Calculated properties

Crystal  Space group  System  Theory  Remark  Result
gas-phase ligand exchange between HfH3F and AlH3 to form HfH4 and AlH2F  -  -  CCSD(T)//ωB97X-D3(BJ)  not checked against measurements  molar reaction enthalpy Δ_rH at T = 298 K 65.7 kJ mol⁻¹
HfO2  Pca21, orthorhombic  native O interstitial complexed with a Ti-on-Hf substitution, charge -1, spin 1/2, about C1 symmetry, nucleus: Hf with 8 O at 2.08 to 2.46 Å, 2.09 Å from the atom with the most spin  HSE06  this charge is never the stable one; the electron may be partly the host's own; the isotropic part lacks core polarization  isotropic hyperfine coupling constant of ¹⁷⁷Hf -23.9 MHz; ¹⁷⁷Hf dipolar HFC A_dip (A∥ = A_iso + 2A_dip) 0.84 MHz
an extra Rh atom in amorphous Si4O5N2  -  mean over cells' lowest sites  PBEsol on r2SCAN geometries  not checked against measurements; a learned potential made the glass; this method may prefer other sites; inside a band  transition level ε(+2/+1) measured from the VBM -0.12 eV
reaction Ti(N(CH3)2)2Cl2* → Ti(N(CH3)2)2Cl* + Cl* on Si-terminated C54-TiSi2(111) precovered with 13.9 H per nm²  -  in-plane cell area 1.36 nm²  r2SCAN+rVV10//rev-vdW-DF2  the same calculation in rev-vdW-DF2 missed its lab check on clean surfaces' barriers; the surface itself rearranges; may include a further rebuilding of the surface; any barrier to entering the layer is left out  apparent activation energy relative to the gas-phase reactant 0.40 eV
a-In–Ga–Zn–O with cation ratio In:Ga:Zn = 3:2:1  -  O atom (bonded to 2 In and 1 Ga; 2.87 Å from the defect) at an O vacancy holding two H (charge 0; as two H on metals; the missing O was bonded to 2 In, 1 Ga and 1 Zn; nearest metals Zn at 1.7 Å, Ga at 2.0 Å, In at 2.8 Å, In at 2.8 Å and In at 3.2 Å)  HSE06 on r2SCAN geometries  such values missed their lab check; a learned potential made the glass; includes a lasting rearrangement of the glass  NQCC C_Q for ¹⁷O 3.81 MHz
the reaction Ta(CH3)2(NH)Cl* → Ta(CH3)(NH)Cl* + CH3* on N-terminated ε-TaN(10-11)  -  -  rev-vdW-DF2  -  tantalum-carbon distance in the activated complex (bond being broken) 3.30 Å; magnitude of the imaginary vibrational wavenumber at the saddle point, slab kept rigid 149 cm-1; Bader charge on the adsorbate in the transition state (net) -0.76 e; zero-point energy contribution to the forward activation barrier -0.05 eV
a-In–Ga–Zn–O with cation ratio In:Ga:Zn = 3:1:2  -  In atom (with a share of the trapped electrons; neighbours O at 2.10, 2.14, 2.21 and 2.22 Å; nearest metal Zn at 3.10 Å; 1.92 Å from the defect) at an O vacancy (charge 0; the missing O was bonded to 3 In; nearest metals In at 1.9 Å, In at 1.9 Å, In at 2.3 Å, Zn at 3.5 Å and Zn at 3.5 Å)  HSE06 ΔSCF on r2SCAN geometries  not checked against measurements; a learned potential made the glass  E_B(In 3d) − ⟨E_B(In 3d, defect-free film)⟩ -0.34 eV
AlN(0001), with OH on three in four of the top Al atoms and H2O on the rest  -  surface O atom (bonded to H and Al, and to Al of the adsorbate; level with the adsorbate-free surface's top heavy atom; one of 3 alike) beside intact adsorbed AlCl3, coverage 1.00 per nm²  HSE06 ΔSCF on r2SCAN+rVV10 geometries  its lab check passed, but had no case like this; the slab has an unscreened polarization field; the surface is metastable, as it has a lower form; the slab's own field lowers the top's lines by roughly 0.55 eV against the substrate's; a bond of the surface opens  O 1s BE (vs. E_vac of the adsorbate-free surface, one-point calibration to experiment) 536.89 eV
CoCl2 (10-14) with one CoCl2 unit added  -  reaction Co* + NMe3(g) → Co(NMe3)* at the added Co atom (originally bonded to 4 Cl), surface area of 1.49 nm² per cell  RPBE//r2SCAN+rVV10  not checked against measurements; its electronic state is in doubt  ligand uptake energy (negative = exothermic) -1.01 eV
hexagonal (wurtzite) ZnO(10-10), starting from the bare surface, with 2 F in place of O at 6.0 per nm²  -  recoil ejection of ZnF from the surface, outward-normal kick to the whole ZnF group incl. shared ligands, 1 Zn-O, 2 Zn-F and 1 F-Zn bonds to the surface, Zn 0.75 Å below the highest atom, 1.34 nm² cell, 0 K, one trajectory, 12.09 eV recoil, departing fragment = kicked atoms plus ligands that stayed on them, minus any that broke away  r2SCAN molecular dynamics  may be off, as the trajectory didn't conserve energy well  restoring force on the departing fragment at 9.93 fs 2.59 eV/Å; restoring force on the departing fragment at 20.69 fs 2.91 eV/Å; restoring force on the departing fragment at 31.98 fs 3.34 eV/Å; restoring force on the departing fragment at 44.39 fs 3.42 eV/Å; restoring force on the departing fragment at 58.72 fs 3.66 eV/Å; restoring force on the departing fragment at 73.52 fs 3.66 eV/Å
Ti2CN  I41/amd, tetragonal  F hopping between interstitial positions, resting configuration: F substituting for N, displaced N atom pushed off its site, minimum-diffusivity direction within the (001) plane  r2SCAN+rVV10 + harmonic transition-state theory on rescaled r2SCAN geometries and vibrations  not checked against measurements; the lowest interstitial has a host atom off its site, which may take a high barrier to reach; in the undisturbed crystal it would dissolve less, bind to vacancies much more strongly and perhaps move faster; most of the impurity would be trapped at vacancies, so a measured diffusivity would be lower; reaching this path from the most stable site may cost more  log₁₀ D (D in m²/s) at 100 °C -36.0; log₁₀ D (D in m²/s) at 400 °C -23.4; log₁₀ D (D in m²/s) at 800 °C -17.5; diffusion E_a (local Arrhenius slope, 400 °C) 2.10 eV; base-10 logarithm of the Arrhenius prefactor for diffusion in m²/s at 400 °C -7.6
As substituting for Si at the Σ9 (221)[1-10] symmetric tilt grain boundary in diamond-cubic Si  -  Si-site substitutional, d = 0.7 Å from the boundary plane, q = 0, 1 solute per 1.33 nm² of boundary area  r2SCAN  not checked against measurements; a carrier is delocalized, so it depends on the cell's size  segregation energy ΔE_seg from a bulk Si substitutional site (negative if bound) -0.10 eV
amorphous In-Ga-Zn oxide (In:Ga:Zn = 1:2:1)  -  O atom (bonded to 2 Ga and 1 Zn at 1.83 to 1.99 Å), defect-free, quenched sample 6  r2SCAN  such values missed their lab check; a learned potential made the glass  NQCC C_Q for ¹⁷O -4.80 MHz; η_Q 0.84
Rh(CH2CHCH2)(CO)2* → Rh(CH2CHCH)(CO)2* + H* step on RhSi(011) with Si termination, MnP prototype, axes b < a < c, and 7.6 Cl per nm² preadsorbed  -  in-plane cell area 1.58 nm²  harmonic transition-state theory on RPBE//rev-vdW-DF2  the layer rearranges into a higher form than its reference, and a lower one may exist; the barrier may be too low, as DFT didn't follow the whole path; may be too fast, as any rise to the separated fragments isn't counted; the reactant is unbound in this method, so this means little  log10 of the forward rate coefficient in s⁻¹ at 200 °C 7.3; log10 of the forward rate coefficient in s⁻¹ at 300 °C 8.5; log10 of the forward rate coefficient in s⁻¹ at 400 °C 9.4
(111) face of bare iridium  -  ordered monolayer of the thiol C12H10S (R-SH → RS* + ½ H2, R = biphenyl-4-yl)  BEEF-vdW on rev-vdW-DF2 geometries  this kind of calculation missed its lab check  optimal packing density among 3.93, 4.49 and 5.24 (lowest energy per molecule) 3.93 molecules/nm²
Al(N(CH3)2)2(EtCp) adsorbed on Al-terminated NiAl(100)  -  -  detailed balance with unit sticking on RPBE//rev-vdW-DF2  the same calculation in rev-vdW-DF2 missed its lab check on binding energies; an adsorbate's ring lies on the surface, and has nearly left its metal; some starts fell apart, so it may be short-lived  log10 k_des(200 °C) in s⁻¹ 4.7; log10 k_des(300 °C) in s⁻¹ 8.0; log10 k_des(400 °C) in s⁻¹ 10.2
hydroxylated (101) surface of α-cristobalite SiO2, 4.9 OH nm⁻², all single silanols  -  reaction O-H* + Ni(EtCp)2 → O-Ni(EtCp)* + EtCpH (first ligand exchange), A = 1.63 nm² per surface cell  transition-state theory on r2SCAN+rVV10  this method missed its lab check on barriers; a higher saddle may lie on the way; the products lie above the transition state  log10[k(100 °C)/s⁻¹], starting from the adsorbed state 1.7; log10[k(200 °C)/s⁻¹], starting from the adsorbed state 3.9; log10[k(300 °C)/s⁻¹], starting from the adsorbed state 5.4; log10[k(400 °C)/s⁻¹], starting from the adsorbed state 6.4
(0001) face of bare titanium  -  ordered monolayer of the carboxylic acid C9H18O2 (R-COOH → RCOO* + ½ H2, R = octyl), molecular coverage 3.85 nm⁻², 2 per periodic cell  rev-vdW-DF2  this kind of calculation missed its lab check; r2SCAN+rVV10's magnetism here may be an artefact; such changes were mostly too negative; a carboxylate has bent over, and binds through its carbon too; without spin, though the layer may be magnetic  coating-induced work function change -1.52 eV
bilayer of WSSe (Se-W-S from the bottom) on WSSe (S-W-Se from the bottom) with its upper layer shifted 5/12 of the cell's long diagonal from AbA AbA stacking  -  under a vertical pressure of 2 GPa, sites lettered from the bottom, anions in capitals, AbA BcB is at 1/3  r2SCAN+rVV10  not checked against measurements  ΔH relative to AbA BcB 13.15 meV per unit cell; d_int (distance between the layers' facing atomic planes) 3.160 Å; change in electrostatic potential from the bottom vacuum to the top vacuum -37.5 mV
gaseous VCp(OH)⁻  -  quintet, anion of: (cyclopentadienyl)(hydroxo)vanadium  ωB97X-D3(BJ)  the ion is at best metastable  vibrational zero-point energy 2.610 eV
bixbyite In2O3  Ia-3  Ga on In's site next to N on O's site, charge 0, spin 1/2, on the In site with 6 O at a mean 2.19 Å, about C1 symmetry, nucleus: In with 6 O at 2.13 to 2.23 Å, 4.19 Å from the atom with the most spin  PBEsol on HSE06 geometries  the sign means little, as η is near 1  indium-115 quadrupole coupling constant eQV_zz/h 102 MHz
Pt  Fm-3m  Ni on Pt's site next to a vacancy of Pt, in the lowest form on its migration path  RPBE  -  m_loc (solute) 0.9 Bohr magnetons; defect-induced change in total magnetic moment 4.2 Bohr magnetons
surface-hydroxylated α-Al2O3(0001) with bridge-bonded OH at an areal density of 15.3 nm⁻²  -  band of the O-H stretch of OH bonded to two Al (the lower in wavenumber of 2 such; one mode per cell) at the reacting site before the step O-H* + Si(nPr)Cl3 → O-Si(nPr)Cl2* + HCl, in-plane cell area of 1.4 nm²  rev-vdW-DF2  such values missed their lab check in r2SCAN+rVV10  wave number (harmonic) 3672 cm-1
rutile GeO2  P42/mnm, tetragonal  N-on-O substitution complexed with a Ga-on-Ge substitution, most stable geometry for each charge state  r2SCAN  depends on the cell's size; not checked against measurements  relaxation volume ΔV_rel of the +4 charge state, Fermi energy at the valence band edge 17.7 Å³; relaxation volume of the defect with charge +4, electron chemical potential at the CBM 50.7 Å³; ∂E^f/∂ε_biax, (001) plane, tensile ε > 0, q = +4, E_F = VBM -401 meV/%; rate of change of the formation energy with uniaxial-stress tensile strain along [100], q = +4, Fermi energy at the valence band edge, lowest value over orientations -169 meV/%; maximum strain derivative of the defect formation energy over orientations, uniaxial tension along [100], charge state +4, Fermi level at the VBM -43 meV/%